Aurivillius-phase SrBi2Ta2O9 (Cmc21), Zn on Ta's site; r2SCAN with HSE06 band edges (remark: a charge may not be stable; the host's gap is unsure; the carriers probably lie mostly on the host's atoms); transition level above valence band (+2/+1): 0.83 eV; transition level below conduction band (+2/+1): 2.94 eV; transition level above valence band (+1/0): 0.91 eV; transition level below conduction band (+1/0): 2.86 eV
bare C54-phase TiSi2(001), reaction [C6H5N]H* + Hf(NMe2)4 → [C6H5N]Hf(NMe2)3* + HNMe2 (Hf(NMe2)4 = tetrakis(dimethylamido)hafnium) at a full inhibitor layer of aniline (bound by aniline → C6H6N* + H*; 4.5 per nm²), less one molecule per cell,, 1.57 nm² cell; r2SCAN+rVV10 (remark: the slab has a lower form); Bader charge of the reacting H atom at the transition state: 0.48 e; Bader charge of the reacting Hf atom at the transition state: 2.39 e
amorphous phase of In-Ga-Zn-O with 3:1:2 cation stoichiometry, O atom (bonded to 2 In and 2 Zn; 3.99 Å from the defect) at interstitial H (charge +1; as a hydroxyl; nearest metals In at 2.6 Å, In at 2.7 Å, In at 2.7 Å, Zn at 2.9 Å and Ga at 3.0 Å); DFT-r2SCAN (remark: such values missed their lab check; a learned potential made the glass; the structure isn't a minimum in HSE06); quadrupole coupling C_Q of ¹⁷O: -2.23 MHz; field-gradient asymmetry η: 0.78
C in place of one Ni atom 3.8 Å below the Ni-terminated δ-Ni2Si(100) surface, axes b < a < c, C relaxes off the site; rev-vdW-DF2 (remark: this method missed its lab check on pure metals; the clean slab may be magnetic); substitution energy (C taken from gaseous CH4 minus 2 H2, Ni returned to ferromagnetic solid Ni): 3.91 eV
free pair of neutral copper and molybdenum atoms, lowest electronic state found, relative to the separate atoms; scalar-relativistic MP2 (remark: not checked against measurements; less sure, as one determinant describes the pair poorly); interaction energy (1 Å apart): 119.3 eV; interaction energy (1.1 Å apart): 74.58 eV; interaction energy (1.2 Å apart): 46.73 eV; interaction energy (1.3 Å apart): 29.28 eV; interaction energy (1.5 Å apart): 11.45 eV; interaction energy (1.6 Å apart): 7.058 eV
clean Cu(111), HfCl4 adsorbed on a full inhibitor layer of 2,2,6,6-tetramethyl-3,5-heptanedione (enol) (bound by Hthd → C11H19O2* + ½ H2; 1.3 per nm²), 1.48 nm² cell; optB88-vdW//r2SCAN+rVV10 (remark: not checked against measurements; the inhibitors move aside, over an unknown barrier); molecular adsorption energy (negative if bound): -0.75 eV
solid C2H8OSi (SMILES COC[SiH3]), molecular crystal, space group Pna21, 8 formula units per primitive cell; rev-vdW-DF2; mean Si-C bond length: 1.892 Å; shortest intermolecular Si-H contact: 2.96 Å; shortest intermolecular Si-C contact: 3.79 Å; shortest intermolecular Si-Si contact: 4.27 Å
dissociative electron ionisation of isolated Ir(PF3) (products: Ir, PF3⁺, 2 e⁻); ωB97M-V//ωB97X-D3(BJ) (remark: not checked against measurements; includes a large, rough spin-orbit shift); thermochemical threshold energy at 0 K: 13.81 eV
rutile-phase TiO2, (101) film clamped to the lattice of SnO2, space group Pc, the ideal rutile cell's axes, single domain at 0 K and fixed strain; r2SCAN+rVV10 with PBEsol's Born charges and ε∞ (remark: this method missed its lab check; the cell is polar, so this may be a frozen ferroelectric's response; r2SCAN+rVV10 missed a lab check of how strain shifts anatase's soft mode; undoped rutile TiO2 comes out much too soft); polarization induced by 1 MV/cm (normal to the film, in the softer sense): 17.92 μC/cm²; energy density stored at 1 MV/cm (normal to the film, in the softer sense): 9.10 J/cm³
IrAl (Pm-3m), free-standing 1.48 nm thick (110) film, 7 atomic layers, 300 K, current along [1-10]; DFT-r2SCAN (remark: not checked against measurements); ballistic conductance per width: 6.58 G₀/nm; ballistic conductance per cross-sectional area: 0.344 ×10¹⁵ S/m²; ratio to the bulk's ballistic conductance per area: 1.12; ratio to the bulk's conductivity (at the same constant relaxation time): 1.08
OH-terminated amorphous SiO2 (restructured, HCl uptake of 0.7 molecules nm⁻²), 1.45 nm² cell; r2SCAN+rVV10 (remark: one patch of a glass that a learned potential made); mean Bader charge (added H bonded to 1 Cl): 0.41 e; mean H-Cl bond length (added H bonded to 1 Cl): 1.317 Å
RuO(EtCp) adsorbed on Ru(10-11); rev-vdW-DF2; net Bader charge on the adsorbate: -0.52 e; work function change on adsorption (one adsorbate per 0.93 nm²): -1.10 eV; highest harmonic wavenumber of the adsorbate: 3151 cm-1
InGaZnO4 (P2/m), S on O's site, with its cations ordered, on the O site with 3 In + 1 Zn neighbours at a mean 2.12 Å, net spin 0 μB at charge +4 and 1 μB at charge +3; r2SCAN + one-dimensional multiphonon theory with HSE06 coupling (remark: it has rearranged away from the named sites; one charge is never the lowest (negative U); an unsure charge correction; one vibration describes it poorly; from an extrapolated curve; other routes probably dominate; such values missed their lab check badly, and real capture can be far faster); direct multiphonon capture cross-section at 300 K (electron capture at charge +4): 3.5e-16 cm²
amorphous TiO2 with 4.1 OH/nm², reaction O-[C3H9Si]* + Hf(NMe2)4 → O-Hf(NMe2)3* + [C3H9Si]NMe2 (Hf(NMe2)4 = tetrakis(dimethylamido)hafnium) at a full inhibitor layer of (dimethylamino)trimethylsilane (bound by SiMe3(NMe2) + H* → SiC3H9* + C2H7N; 3.4 per nm²), less one molecule per cell,, 1.46 nm² cell; HSE06-D3(BJ)//r2SCAN+rVV10 (remark: not checked against measurements; an unconfirmed saddle; one patch of a glass that a learned potential made); transition-state energy (relative to the separated reactants): 1.12 eV; activation barrier (from the adsorbed state): 2.08 eV
MgO (magnesium monoxide), Ni-on-Mg substitution (NiMg), neutral, 2 unpaired electrons, 1e20 defects/cm³; r2SCAN + T-matrix and Boltzmann transport (remark: this method missed its lab check; leaves out scattering by the defect's spin or reorientation); lattice thermal conductivity at 300 K (free paths limited by boundaries to 20 nm): 18.1 W/(m K); lattice thermal conductivity at 300 K (free paths limited by boundaries to 100 nm): 28.5 W/(m K); lattice thermal conductivity at 300 K (free paths limited by boundaries to 1000 nm): 37.8 W/(m K)
4H-SiC (P63mc), Zn on Si's site, on the 2b site with 4 C neighbours at a mean 1.89 Å; DD-RSH-CAM (remark: a charge may not be stable); zero phonon line (electron capture at charge -1): 1.93 eV; relaxation energy (electron capture at charge -1): 0.36 eV; mean phonon energy (electron capture at charge -1): 77 meV; lower bound on the Huang Rhys factor (electron capture at charge -1): 4.7; classical barrier to nonradiative capture (electron capture at charge -1): 1.70 eV; emission peak if radiative (electron capture at charge -1): 1.57 eV